antifluorite dilithium oxide, O self-interstitial / r2SCAN with HSE06 band edges / emission peak if radiative (hole capture at charge -1) 0.90 eV / emission width at 300 K (hole capture at charge -1) 0.87 eV
coesite (silicon(IV) oxide) [C2/c, No. 15], Si self-interstitial / r2SCAN with HSE06 band edges / emission peak if radiative (hole capture at charge 0) 2.49 eV